First-principles data

## CoZrBr6 (#15)
hybrid DFT (HSE06) results
theoretical min. direct gap: 3.53 eV

## PdAu2Zn6 (C2/m)
DFT (r2SCAN) results
DOS(EF) (with SOC): 0.19 per eV per atom

## TeSO4 (#46)
DFT (r2SCAN) results
mean Bader basin volume V_Bader of Te: 16.4 Å^3
mean Bader basin volume V_Bader of S: 12.7 Å^3
mean Bader basin volume V_Bader of O: 15.3 Å^3

## Ca3Ga3Ge2 (Cmcm)
DFT (r2SCAN) results
4s orbital population per Ga atom (occupied states): 1.2
DOS-weighted average of E − EF over occupied Ga 4s states: -6.88 eV
4p orbital population per Ga atom (occupied states): 2.6
DOS-weighted average of E − EF over occupied Ga 4p states: -2.95 eV
4s orbital population per Ge atom (occupied states): 1.3
DOS-weighted average of E − EF over occupied Ge 4s states: -9.12 eV

## Ta2AlC (R3m)
DFT (r2SCAN) results
DOS(EF) (with SOC): 0.35 per eV per atom
cohesive energy per atom with spin-orbit coupling (SOC): 7.14 eV/atom

## Rb2NbI5Cl (I4mm)
r2SCAN+rVV10 shifted to the HSE06 gap results
real part of the refractive index at 589 nm with the electric field perpendicular to c: 2.37
c-axis refractive index at 589 nm: 2.87

## KOsCl2F6 (#59)
r2SCAN+rVV10 results
Os-site μ_spin magnitude (incl. SOC): 1.35 μ_B

## UOs2Si2 (#139)
DFT (r2SCAN) results
ε″ (interband, 3 eV): 14
ε″ (interband, 5 eV): 9.4